Q: What does scalar-relativistic r2SCAN give for an isolated pair of neutral B and As atoms (lowest electronic state found, relative to the separate atoms) (remark: not checked against measurements)?
A: The pair interaction energy at an interatomic distance of 1.4 Å is 0.938 eV, the pair interaction energy at an interatomic distance of 1.5 Å is -0.989 eV and the pair interaction energy at an interatomic distance of 1.6 Å is -2.241 eV.

Task: estimate the r2SCAN+rVV10 result for Hf₀.₅Zr₀.₅O₂:Ti (Pca2₁, Ti on 6.25% of cation sites) (coherent with the (001) plane of the polar phase at -1% biaxial strain, in its own most stable orientation, one SQS supercell (Hf₁₅Zr₁₅Ti₂O₆₄)).
Answer: mean net Bader charge of Ti 2.36 e, mean net Bader charge of Hf 2.73 e, mean net Bader charge of Zr 2.69 e and mean net Bader charge of O -1.34 e

Q: What does ωB97M-V/SMD//B3LYP-D4 give for hydrolytic Si–N scission by the acid H₃O⁺(aq) in a Si(NH₂)F₂-N(SiH₃)₂ cluster representing silicon nitride (3 additional explicit water molecules, 1 M etchant, associative mechanism) (remark: this method missed its lab check)?
A: The ΔG‡ of TS4 (Si–N bond scission) measured from the separated reactants at 25 °C is 15.5 kJ/mol and the Gibbs free energy change from the separated reactants to the product complex at 25 °C is -47.2 kJ/mol.

Q: What does harmonic transition-state theory on rev-vdW-DF2 give for the reaction Ti(N(CH3)2)2Cl2* + SiH3* → Ti(N(CH3)2)2Cl* + SiH3Cl* on Si-terminated C54-TiSi2(111) (remark: this method missed its lab check on barriers; a pose with a barely broken bond is lower)?
A: The log10 of the reverse rate constant in s⁻¹ at 300 °C, per site at unit coverages is 7.9.

Task: estimate the ωB97M-V//ωB97X-D3(BJ) result for gaseous LaBr2(NH2) (name: amidodibromolanthanum) (remark: not checked against measurements).
Answer: IE_v 9.65 eV, adiabatic ionisation energy 8.70 eV, EA_v 0.86 eV, electron affinity (adiabatic) 0.97 eV and vertical detachment energy of the anion 1.06 eV

Q: What does rev-vdW-DF2 give for one Si atom replacing one Al atom 4.0 Å under the Al-terminated (110) face of Al₃Ta (remark: this method missed its lab check on pure metals)?
A: The substitution energy of Si for Al relative to bulk Si and bulk Al is 0.12 eV.

Q: What does B2GP-PLYP-D3(BJ)//ωB97X-D3(BJ) give for the gas-phase dissociative ionization e⁻ + Ga(tBu)2 → Ga(tBu)⁺ + tBu + 2 e⁻ (remark: not checked against measurements)?
A: The thermodynamic energy threshold E_thr at 0 K is 7.80 eV.

Q: What does HSE06-D3(BJ)//r2SCAN+rVV10 give for the reaction [C2H2N3]* + Ru(tmm)(CO)3 → [C2H2N3]Ru(tmm)(CO)2* + CO (Ru(tmm)(CO)3 = tricarbonyl(trimethylenemethane)ruthenium) at a full inhibitor layer of 1,2,4-triazole (bound by triazole + OH* → C2H2N3* + H2O; 3.4 per nm²), less one molecule per cell, on amorphous SiO₂ with 4.1 OH/nm² (1.45 nm² periodic slab model) (remark: not checked against measurements; one patch of a glass that a learned potential made; the slab has a lower form)?
A: The reaction energy from the separated reactants to the adsorbed products is 0.31 eV and the reaction energy from the separated reactants to the separated products is 0.51 eV.